orthorhombic CaPdRuSi$_{2}$ (F222) | r2SCAN | theoretical density: 5.970 g/cm3 | average nearest-neighbor distance: 2.553 Å | average nearest-neighbor distance around Si (CN = 5): 2.428 Å
rhombohedral SrCaRh$_{3}$Zn (R3m) | LDA | average volume per atom: 17.4 Å3/atom
Ba3Lu4O9 (R-3) | r2SCAN | electron effective mass: 0.49 m0
Pb3CdTe3S (Pmmm) | HSE06 | average volume per atom: 31.1 Å3/atom
corundum-type In$_{2}$S$_{3}$, (10$\bar{1}$0) in-plane biaxial strain of +1% | r²SCAN+D4 | strain energy: 1.568 meV atom⁻¹ | average of the two in-plane principal stresses (tension taken as positive): 1.190 GPa
Hf2ZrIr6Pt3 (C2/m), +0.75% biaxial strain in the (001) plane | PET-OMat-S (machine-learned potential) | average volume per atom: 16.0 Å3/atom
monoclinic Sr$_{2}$ZrTiO$_{6}$ (C2/m), +1.6% (001) biaxial strain, out-of-plane dimension fixed | r2SCAN | strain energy: 7.918 meV atom⁻¹ | average of the two in-plane principal stresses (tension taken as positive): 5.934 GPa
hexagonal LiSrP (P$\bar{6}$m2) | r2SCAN | direction-averaged lattice contribution to the thermal conductivity at 300 K: 4.231 W/m-K | 300 K lattice thermal conductivity (LTC) transverse to the c axis: 4.074 W/m-K | κ$_{ph}$ ∥ c at 300 K: 4.546 W/m-K | Tr(κ$_{L}$)/3 at 300 K with zero isotopic mass variance: 4.261 W/m-K